Simulation summary

Calculations on a (11$\bar{2}$0)-oriented PbSbAsO$_6$ surface (P312, trigonal) (t$_{film}$ = 10.4 Å) with HSE06@PBE yield a theoretical E$_{gap}$ of 3.84 eV.
Calculations on neutral hydrogen in an interstitial position ($\mathrm{H_{i}}$) in Ir$_4$In$_5$Ga$_3$ (P$\bar{4}$3m, cubic) (48-atom supercell, referenced to the pure elements) with r²SCAN yield an E$_{form}$ of 0.26 eV.
Calculations on the (110) surface of ScTaRu2 (Fm-3m) (8.9 Å film) with r2SCAN+SOC (remark: doubtful) yield a density of states at the Fermi energy of 0.428 states/eV per atom.
With GGA-PBE, we obtain for a (100)-oriented o-hafnium oxide surface (Pca2$_1$, orthorhombic) (t$_{film}$ = 7.9 Å) a VBM depth below vacuum of 7.04 eV.
With GGA-PBEsol, we obtain for Ga$_3$Al$_2$P$_5$ (R3m, rhombohedral) a volume of 20.2 Å3/atom.
Calculations on a (11$\bar{2}$0)-oriented B$_2$NP surface (R3m, rhombohedral) (t$_{film}$ = 5.8 Å) with revPBE (remark: doubtful: it includes the strain energy of another functional's geometry) yield a surface energy σ of -0.14 J/m².
Calculations on a (10$\bar{1}$0) thin film of zinc oxide (thickness of about 8 Å, with substitution of the outermost O by Se) with GGA-PBEsol yield a work function of 4.12 eV.
With DFT-LDA, we obtain for HfSeTe (P$\bar{3}$m1, trigonal) a volume of 25.7 Å3/atom.
With DFT-LDA, we obtain for a (11$\bar{2}$0)-oriented NiPd surface (R$\bar{3}$m, rhombohedral) (t$_{film}$ = 5.3 Å) a DOS near E$_F$ (about ±0.2 eV) of 1.708 states/eV per atom, a spin polarization near E$_F$ of -82.61 % and a highest spin magnetic moment among all atomic sites of 0.936 μB.
Calculations on a (110)-oriented Pb$_2$SSe surface (P4/mmm, tetragonal) (t$_{film}$ = 9.2 Å) with revPBE yield an EA of 3.47 eV.
Calculations on iron at the aluminum position (FeAl) in Ti$_3$W$_3$Al$_2$C$_4$ (P$\bar{3}$m1, trigonal) (16.7% Fe substitution) with GGA-PBE yield a DOS near E$_F$ (about ±0.4 eV) of 0.399 states/eV per atom, a spin polarization near E$_F$ of -6.13 %, a total spin magnetic moment of the cell of 3.12 μB and a highest spin magnetic moment among all atomic sites of 2.695 μB.
Calculations on a (110)-oriented B2 BeNi surface (t$_{film}$ = 7.3 Å) with vdW-DF-cx yield a work function of 5.17 eV.
With revTPSS, we obtain for the (001) surface of LiAlO2 (P41212) (6.3 Å film) a VBM depth below vacuum of 6.35 eV.
With WC, we obtain for AlF3 (R-3m) a C44 of 115.3 GPa, a Hill-averaged Poisson ratio of 0.234, a polycrystalline longitudinal elastic wave velocity v$_l$ of 8.951 km/s, an aggregate shear-wave velocity V$_S$ of 5.278 km/s and a θ$_D$^el of 762.5 K.
Calculations on a (010)-oriented BaSnS$_2$ surface (P2$_1$/c, monoclinic) (t$_{film}$ = 6.0 Å) with GGA-PBE yield an EA of 1.88 eV.
Calculations on a (010)-oriented Ga$_4$AlPAs$_4$ surface (Cm, monoclinic) (t$_{film}$ = 4.0 Å) with GGA-PBEsol yield an EA of 3.75 eV.
With HSE06@PBE, we obtain for a 2D sheet of Pd$_2$Pt$_2$Te$_3$SeS$_4$ a theoretical E$_{gap}$ of 1.93 eV.
Calculations on a neutral missing zinc atom (VZn) in CdZnSSe (Pmm2, orthorhombic) (32-atom supercell, referenced to the pure elements) with PET-OMat-S (machine-learned potential) yield an E$_{form}$ of 3.44 eV.
Calculations on a neutral missing germanium atom (VGe) in SnGeSi$_6$ (R3m, rhombohedral) (32-atom supercell, referenced to the pure elements) with GGA-PBE yield an E$_{form}$ of 2.35 eV.
Calculations on a neutral native oxygen interstitial ($\mathrm{O_{i}}$) in hexagonal mercuric oxide (Hg-rich chemical potentials, 24 atoms per supercell, biaxial ε$_∥$ = -0.75% in (0001)) with revPBE+D3(BJ) (remark: doubtful: it includes the strain energy of another functional's geometry) yield an E$_{form}$ of 2.02 eV.
Calculations on a 2D sheet of YCI (C2/m, monoclinic) (thickness 1 layer) with PBE+D3(BJ) yield a ΔE$_f$ of -1.06 eV/atom.
With DFT-LDA, we obtain for chlorine at the nitrogen position (ClN) in Ti$_3$CN$_2$ (P$\bar{3}$m1, trigonal) (1 of 8 replaced) a DOS near E$_F$ (about ±0.4 eV) of 0.389 states/eV per atom.
Calculations on CoCu (P$\bar{6}$m2, hexagonal) with GGA-PBEsol (remark: without LO-TO splitting) yield an ω$_{max}$(Γ) of 286 cm-1.
Calculations on a neutral missing germanium atom (VGe) (site 5 of 5) in Sn$_2$Si$_3$Ge$_5$ (Cm, monoclinic) (30-atom simulation cell) with r²SCAN yield a DOS near E$_F$ (about ±0.4 eV) of 0.216 states/eV per atom.